Calculated properties

We ran PBEsol on r²SCAN+rVV10 geometries on MgO:Be (rock salt, 1 Be_Mg in 16 f.u.) (+2% biaxial strain in the (001) film plane, Cm symmetry, axes of the pseudocubic cell with a ≤ b) (remark: this method missed its lab check) and found that its optical permittivity along a is 3.23, its optical permittivity along b is 3.23 and its optical permittivity along c is 3.16.
We ran r²SCAN on the intrinsic stacking fault (ISF) on (111) in InP in F-43m, No. 216 (ε⊥ = +3% (tension positive), energies as enthalpies at the resulting constant normal stress) and found that its expansion normal to the fault is 0.01 Å and its step in an electron's potential energy across the fault (going towards the cation face) is 0.023 eV.
When an interstitial phosphorus atom in 2H-AlN (charge state -1, free-carrier scattering neglected, defect concentration 1 × 10²⁰ cm⁻³, T = 300 K, RTA) is calculated with HSE06 (partly with r²SCAN force constants) + T-matrix and Boltzmann transport (remark: the same calculation in r2SCAN missed its lab check on dopants that give free carriers; the defect's scattering is probably a little low), the phonon frequency (below which 50% of the heat is carried) is 5.8 THz and the phonon mean free path (below which 50% of the heat is carried) is 57 nm.
When an O atom (bonded to 2 Ga and 1 Zn; 3.34 Å from the defect) at interstitial H (charge -1; as H on metal; nearest metals Zn at 1.6 Å, Zn at 1.7 Å, Ga at 3.7 Å, In at 3.8 Å and Zn at 3.9 Å) in amorphous InGaZnO4 of low density (4.75 g/cm³) is calculated with LAK on r²SCAN geometries (remark: such values missed their lab check; a learned potential made the glass; usually not the lowest form at this charge; includes a lasting rearrangement of the glass), the quadrupole coupling C_Q of ¹⁷O is 4.88 MHz.
When the reaction Ru(acac)2(CO)2(g) + 2 SiH4(g) → Ru(s) + 2 SiH3OC(CH3)(CHC(CH3)(O))(g) + 1/2 C2H4(g) + CO2(g) (acac: acetylacetonate) is calculated with ωB97M(2) with measured sublimation enthalpies (remark: the same calculation in ωB97M-V missed its lab check), the reaction enthalpy at 298 K is -0.65 eV.
We ran transition-state theory on r²SCAN+rVV10 on the reaction Si-CH3 + NH3 → Si-NH2 + CH4 of one molecule with one Si-CH3 bond in low-k organosilicate glass (SiCOH) with a 1:3 CH3:Si ratio (Si30C10O55H30 supercell) (one bond selected for low ETS, r = 1.83 Å, θ(Si–C–X) = 110°/111°/112°, nearest neighbors of attacked Si: 3 O and 1 C, of leaving C: 3 H and 1 Si) (remark: not checked against measurements; the glass is a bond-switching model; may be several orders of magnitude too high; no tunnelling or back reaction) and found that its log10 of the rate constant in s⁻¹ (once the molecule is beside the bond, 25 °C) is -15.2 and its log10 of the rate per bond in s⁻¹ (in equilibrium with the gas at 1 bar, 25 °C) is -26.7.
When HF2⁻-induced Si–Si cleavage of Si(SiH3)(OH)2-SiH3 in water (cluster model for Si) (associative attack at 1 molar etchant, with 3 more water molecules included explicitly) is calculated with PBE0-D3(BJ)/SMD//B3LYP-D4 (remark: this method missed its lab check; in ωB97M-V/SMD it lies below a neighboring minimum, so is no barrier from that side), the Gibbs energy of the third transition state relative to the separated reactants (H transfer, 25 °C) is 33.9 kJ/mol.
When the fcc Rh(111) / about 10 Å of melt-quenched W2C / fcc Rh(111) junction (mean of 3 small samples, listed from the bottom up, close-packed rows parallel, the two leads aligned) is calculated with r²SCAN + Landauer transport (remark: this method missed its lab check on sharp joins of pure metals; a learned potential made the glass; it has moments that may be an artifact), the specific resistance is 2.58 fΩ m².
We ran HSE06-D3(BJ)//r²SCAN+rVV10 on the reaction O-H* + HfCp2Cl2 → O-Hf(C5H5)Cl2* + CpH (HfCp2Cl2 = dichlorobis(cyclopentadienyl)hafnium) on hydroxylated m-ZrO2(-111) slab carrying 4.5 bridging OH per nm² (1.33 nm² surface unit cell) (remark: not checked against measurements; other bonds change too) and found that its reaction energy (from the separated reactants to the separated products) is -2.09 eV.
When the gas-phase reaction ZnH(NiPr2) → Zn + HNiPr2 is calculated with CCSD(T)//PBE0-D3(BJ) (remark: not checked against measurements), the activation enthalpy at 298 K (one step) is 245.6 kJ/mol.
We ran HSE06 ΔSCF on r²SCAN+rVV10 geometries on an O atom (in a molecule with no bond to the surface; bonded to H and O; accepting an H bond from O, donating an H bond to O) of intact adsorbed H2O2 on α-cristobalite SiO2(101) slab with single (Q3) silanols at a coverage of 4.9 nm⁻² (θ = 0.61 nm⁻²) (remark: its lab check passed, but had no case like this; less sure, as electrons probably drifted into a level that the hole pulls down) and found that its core-level O 1s binding energy (from the vacuum level of the adsorbate-free surface, calibrated to one measured line) is 540.41 eV and its core-level O 1s binding-energy shift (relative to the substrate's own line) is 2.46 eV.
When the gas-phase reaction Sr(OMe)2 → Sr(OMe) + OMe is calculated with a collision-limit estimate on ωB97M(2)//PBE0-D3(BJ) (remark: not checked against measurements), the log10 of an upper bound on the high-pressure rate constant in s⁻¹ (200 °C) is -24.1, the log10 of an upper bound on the high-pressure rate constant in s⁻¹ (300 °C) is -17.0 and the log10 of an upper bound on the high-pressure rate constant in s⁻¹ (400 °C) is -11.9.